First-principles data

Formula; Case; Method; Remark; Result
fluorinated wurtzite ZnO(10-10), with 11.9 F per nm²; "O atom (bonded to C, and to Zn of the surface; accepting an H bond from O) of intact adsorbed acetylacetone (enol), coverage 0.75 per nm²"; r2SCAN ΔSCF on r2SCAN+rVV10 geometries; "not checked against measurements; the surface is metastable, as it has a lower form; at best metastable, as a reacted form is lower; a bond of the surface opens"; "ΔBE(O 1s) relative to gas-phase acacH (O bonded to C) 1.63 eV; initial-state part of the O 1s shift (relative to O bonded to C in gaseous Hacac) 2.74 eV; screening (final-state) part of the O 1s binding-energy shift vs. O bonded to C in gas-phase acetylacetone -1.11 eV"
pre-reaction complex for the gas-phase abstraction reaction AlH(CH3)2 + Br → Al(CH3)2 + HBr; doublet state; ωB97X-D3(BJ); -; "entropy with respect to the infinitely separated reactants (298 K, 1 bar) -98.9 J/(mol K); aluminum–bromine interatomic distance for the additional bond joining the reactants 2.28 Å; Mayer bond order of the extra aluminum–bromine bond connecting the two reactant fragments 1.07; q_Hirshfeld (first reactant fragment) 0.24 e; integrated spin density on the atoms of reactant 1 0.96"
the reaction AlH(CH3)2* → AlH(CH3)* + CH3* on Al/Ir-terminated IrAl(110) precovered with 2.9 PF3 per nm²; 1.02 nm² cell; harmonic transition-state theory on rev-vdW-DF2; "this method missed its lab check on clean surfaces' barriers; the layer rearranges into a higher form than its reference, and a lower one may exist"; log10 γ (reaction probability per gas-phase collision with the surface, no blocking by the layer, 300 °C) 0.0
orthorhombic Pca2_1 HfO2:La (6.25% of cation sites) with compensating vacancies on 1.56% and additional uncompensated vacancies on 1.56% of the O sites; stress-free, single Hf30La2O62 special quasirandom structure, collective polarization reversal through the nonpolar tetragonal intermediate; r2SCAN+rVV10; "not checked against measurements; the tetragonal structure is distorted"; "ferroelectric switching energy barrier 78.3 meV per formula unit; end-point energy difference of the switching path (final minus initial) at fixed dopant arrangement 56.5 meV per formula unit; ferroelectric polarization Ps along c, half of the total reversal 2P_s 43.8 μC/cm²"
AlAs (F-43m) with Se on 6.25% of the As sites (1.4×10²¹ cm⁻³); periodic array of neutral dopants, at the undoped r2SCAN lattice, no spin-orbit coupling; TASK on r2SCAN geometries; the same calculation in HSE06 missed its lab check; computed Eg(doped) − Eg(undoped), taken between host-like band edges -0.017 eV
4H-SiC; Au-on-Si substitution (Au_Si), 4H polytype, charge 0, spin 3/2, on the hexagonal site of Si, about C3v symmetry, nucleus: C with 3 Si at 1.85 Å and 1 Au at 2.13 Å, 2.13 Å from the atom with the most spin; PBEsol on HSE06 geometries; -; "A_iso(¹³C) 10.3 MHz; axial component b of the carbon-13 hyperfine tensor (A∥ = a + 2b) 8.51 MHz; net spin within the atom's Voronoi cell 0.330 electrons"
V_OH defect (one H inside an O vacancy) in a-Ga-Sn-Zn-O with Ga:Sn:Zn = 1:2:4; averaged across sites; DD-PBE0; "a learned potential made the glass; not checked against measurements; some of its traps are shallow in r2SCAN, and may ionise in a larger cell; at some sites another trap is over 1 eV lower"; "(-/+) level's depth below the conduction band minimum 0.06 eV; EC − ε(+1/-1) after any downhill hop in each charge state -0.09 eV"
freestanding (110)-oriented tetragonal Hf0.5Zr0.5O2 (P42/nmc) thin film with a thickness of 6 cation layers; hkl relative to a 3.6 Å × 3.6 Å × 5.2 Å cell, alternating Hf and Zr cation planes, each surface covered with 2 NH3 per 26 Å² cell; r2SCAN+rVV10; "not checked against measurements; the bare film is only metastable; it may have no barrier to the lower form; only metastable"; adsorption energy per NH3 relative to the bare film (negative if favorable) -1.015 eV